silanol-terminated SiO2 (α-cristobalite, (101) face) with 4.9 single ≡Si–OH sites per nm², surface O atom (bonded to Si, and to Sb of the adsorbate; 0.3 Å below the adsorbate-free surface's top heavy atom) beside the adsorbed product of the step O-Sb(OEt)2* + H2S → O-Sb(OEt)(SH)* + EtOH (earlier: Sb(OEt)3 binds at O-H and loses OEt as EtOH), adsorbed at an areal density of 0.61/nm² by r2SCAN ΔSCF on r2SCAN+rVV10 geometries (remark: its lab check passed, but had no case like this; the product may have lower forms) -> initial-state part of BE(O 1s) − BE(substrate O 1s) -0.20 eV
hydroxylated monoclinic ZrO2(-111), with 4.5 bridging OH per nm², O atom (bonded to C; accepting an H bond from O; one of 5 alike) of intact adsorbed dicobalt hexacarbonyl tert-butylacetylene, coverage 0.75 per nm² by r2SCAN ΔSCF on r2SCAN+rVV10 geometries (remark: its lab check passed, but had no case like this; at best metastable, as a reacted form is lower) -> initial-state part of BE(O 1s) − BE(substrate O 1s) 3.32 eV
(0001)-oriented hexagonal La2O3 with a hydroxylated surface carrying 10.0 OH sites per nm², surface O atom (bonded to O and 3 La; 2.7 Å below the adsorbate-free surface's top heavy atom) beside reacted ClF3 (split into ClF2 (on La) and F (on La)), adsorbed at an areal density of 0.83/nm² by r2SCAN ΔSCF on r2SCAN+rVV10 geometries (remark: its lab check passed, but had no case like this; one of several forms of this termination; the surface is metastable, as it has a lower form; the substrate's O line converged slowly; other products may be lower) -> initial-state part of BE(O 1s) − BE(substrate O 1s) 2.47 eV